ScVAsSe2 in C2/m by r2SCAN+rVV10 -> atomic volume 20.9 A^3/atom
MgAgBi in F-43m by r2SCAN+rVV10 -> atomic volume 26.1 A^3/atom
MgGeO2(OH)2 in P2_1 by HSE06+D3 -> atomic volume 7.6 A^3/atom
V3PdSb3 in P6_3/mmc by r2SCAN+rVV10 -> atomic volume 19.0 A^3/atom